First-principles data

[PBEsol] Mo (Im-3m), (7 7 -2) surface, unreconstructed, vicinal to (110) (remark: not checked against measurements): vacuum work function = 4.4 eV
[RPBE on r2SCAN+rVV10 geometries] TiN(111), with a full layer of F in the places of the next N (remark: an idealized termination): vacuum work function = 4.2 eV